First-principles data

PBEsol run on La₃Pt₉ZnB₂ (space group P3̄m1), Cl incorporated on the B sublattice, substitution level 1/4 finished: density of electronic states g(E) within roughly 0.4 eV on either side of the Fermi level = 0.270 states/eV per atom
PBEsol run on Hg₄Zn₂Se₃Te₃ (space group P3m1), Cu incorporated on the Zn sublattice (next to 4 Se), substitution level 1/6 (remark: doubtful: the moment doesn't fit the electron count, so bands are partly filled on this k-mesh) finished: total spin moment m_s of the cell = 0.672 μ_B, largest atomic spin magnetic moment = 0.123 μ_B
PBEsol run on Ag7Al3 (space group P-1), Zn substituting for Al (next to 12 Ag), 1 in 9 finished: density of electronic states g(E) within roughly 0.4 eV on either side of the Fermi level = 0.271 states/eV per atom
HSE06 run on Cd₂Zn₄S₃Se₃ (space group P3m1), neutral S vacancy (site 3 of 3), 48-atom supercell finished: mean outward NN displacement Δr around the defect = -0.148 Å, max. displacement of host atoms = 0.707 Å
TM run on rock-salt GaN (space group Fm-3m), W substituting for Ga, 1 in 16 (remark: doubtful: it includes the strain energy of another functional's geometry) finished: substitution energy = 2.41 eV
r²SCAN run on Hg2SeTe (space group Pmn21), (100) surface, 13.4 Å film finished: surface energy σ = 0.17 J m-2
r²SCAN run on Ni₄ZrTi₃ (space group I4/mmm) finished: density of electronic states g(E) within roughly 0.4 eV on either side of the Fermi level = 1.050 states/eV per atom, near-E_F spin polarization = 4.91 %, largest atomic spin magnetic moment = 0.822 μ_B
PBEsol run on Mg₂PtAl (space group P6₃/mmc) (remark: without LO-TO splitting) finished: ω_max(Γ) = 346 cm-1